Computed values

r²SCAN+D3(BJ) gives Li6ZnS4 [P63mc] a hole mass (harmonic mean over directions) of 0.734 m_e. DFT-PBEsol predicts that As₂MgO₆ [No. 136] has a hole mass (harmonic mean over directions) of 1.518 m_e, a shear modulus (Hill average) of 108.8 GPa, a Young's modulus (Hill average) of 275.6 GPa, an elastic constant C11 of 248.7 GPa and an elastic constant C12 of 177.6 GPa. DFT-PBE gives MgCdZnO3 [Imm2] a hole mass (harmonic mean over directions) of 0.568 m_e, a shear modulus (Hill average) of 32.51 GPa, a Young's modulus (Hill average) of 88.87 GPa, a Poisson's ratio (Hill average) of 0.367 and a longitudinal speed of sound in a polycrystal of 5.537 km/s. rev-vdW-DF2 gives Cl₆CsKSn [No. 216] (under uniaxial strain of -2.4% in the [001] direction, other dimensions fixed) (remark: doubtful) a hole mass (harmonic mean over directions) of 1.417 m_e.